First-principles data

We ran HSEsol on Cs7KPd4I24 in I-42m and found that its energy of formation is -0.90 eV/atom. When tetragonal TiTaC2 in P4/mmm is calculated with r²SCAN, the energy of formation is -0.90 eV/atom. We ran r²SCAN on tetragonal BaSr4O5 in I4/m and found that its energy of formation is -2.91 eV/atom. We ran r²SCAN+rVV10 on orthorhombic magnesium orthogermanate in Imma and found that its energy of formation is -2.62 eV/atom.